We ran r2SCAN meta-GGA on the (10-10) face of wurtzite mercury sulfide (3.7 Å film) and found that its valence band maximum below the vacuum level is 5.66 eV. Experiment gives HgS (phase not stated) an ionisation energy of 5.9 eV (photoelectric threshold).
We ran PET-OMat-S (machine-learned potential) on a two-dimensional (2D) nanosheet of ordered Sn0.5Ge0.5S2 (space group #10) (2 layers) (remark: doubtful: it includes the strain energy of another functional's geometry) and found that its cleavage energy is -0.13 J/m².
When a neutral F vacancy in rock-salt CsF (space group Fm-3m) (32-atom cell) is calculated with PBE0, the theoretical widest DOS gap near the Fermi level E_F is 5.922 eV, the theoretical E_LUMO − E_HOMO is 1.484 eV, the cell spin magnetic moment is 1 μB and the maximum site-projected spin moment is 0.022 μB. Measurements on undoped CsF (NaCl structure, Fm-3m) find a band gap of 9.8 eV.
We ran DFT (PBE) on Mn incorporated on the Bi sublattice (Mn(Bi)) (site 1 of 3) in a sheet of Bi3SbTe6 (1 in 6) and found that its substitutional energy is 0.66 eV.
We ran DFT (PBE) on the (100) face of BaAl4 (space group #139) (4.5 Å film) (remark: doubtful: it includes the strain energy of another functional's geometry) and found that its surface energy is 0.80 J/m².
We ran DFT (PBEsol) on the (001) face of CoPt (space group #12) (4.4 Å film) and found that its surface energy is 2.34 J/m².
We ran DFT (PBEsol) on Ru3Al2Si (space group #164) and found that its formation energy per atom is -0.72 eV per atom.
We ran PBE+D3(BJ) on a two-dimensional (2D) nanosheet of Bi2Sb2SeTe5 (space group #12) (2 layers) and found that its mean nearest-neighbor separation is 3.023 angstrom, its thickness t measured between outermost atomic centres is 17.57 angstrom and its mean interlayer distance is 10.05 angstrom.
When a neutral In antisite on the Sb site (In(Sb)) in Ni2CuInSb (space group #156) (30-atom cell) is calculated with DFT-LDA, the density of states within about 0.4 eV of the Fermi energy is 0.430 states/eV per atom.
We ran DFT (PBEsol) on Li3NbS4 (space group #215) and found that its formation energy per atom is -1.13 eV per atom.
We ran DFT (PBEsol) on the (010) face of MgCdZn2Te4 (space group #8) (8.8 Å film) and found that its mean nearest-neighbor separation is 2.639 angstrom, its height difference between the highest and lowest nuclei in the film is 7.277 angstrom and its minimum atomic pair distance r_min is 2.577 angstrom.
When ordered Ga0.5Al0.5 (space group #39) is calculated with DFT (PBE), the lattice constant a is 4.564 angstrom, the unit-cell parameter b is 4.506 angstrom and the c-axis length is 7.804 angstrom.